DFT results

(101)-oriented alpha-cristobalite SiO2 with 4.9 Q3 Si-OH surface sites per nm², band of the Si-O stretch of OH bonded to Si (mixed with the bend of OH bonded to Si; motion of the slab's own bonds; the higher in wavenumber of 2 such; one mode per cell) at the reacting site before the step O-SiMe3* + SiH2(NEt2)2 → O-SiH2(NEt2)* + SiMe3(NEt2) (earlier: SiMe3(NMe2) binds at O-H and loses NMe2 as HNMe2), cell area 1.6 nm² | PBEsol (remark: not checked against measurements) | infrared band strength per cell for out-of-plane polarisation: 0.0 km/mol
β-Si3N4(0001) with 6.0 OH/nm² and 6.0 NH/nm², band of the bend of OH bonded to Si (mixed with the Si-O stretch of OH bonded to Si; the lower in wavenumber of 2 such; one mode per cell) at the reacting site after the step O-H* + HfCl4 → O-HfCl3* + HCl, cell area 1.5 nm² | HSE06-D3(BJ) (remark: not checked against measurements; the product may have lower forms) | infrared band strength per cell for out-of-plane polarisation: 27 km/mol